First-principles data

Cd₈SSe₇ (P3m1, #156), neutral Se vacancy (site 1 of 7), 48-atom cell by SOGGA11-X => theoretical largest eigenvalue gap in the neighborhood of the Fermi level 3.339 eV, theoretical highest occupied to lowest unoccupied eigenvalue gap 3.339 eV
Pb₃Sn₂S₄Se (Imm2, #44), neutral Pb self-interstitial, 30-atom cell by DFT-HSE06 => theoretical largest eigenvalue gap in the neighborhood of the Fermi level 0.265 eV, theoretical highest occupied to lowest unoccupied eigenvalue gap 0.265 eV